Computed values

Formula & Symmetry & Method & dE_g/dP [meV/GPa] & Computed band gap volume deformation potential [eV] & Computed a_V (lowest direct gap) [eV] & Bulk modulus under hydrostatic loading [GPa] \\
\hline
monoclinic C8H4N2 & P21/c & r²SCAN+rVV10 & -221 & 2.64 & 2.64 & 11.9 \\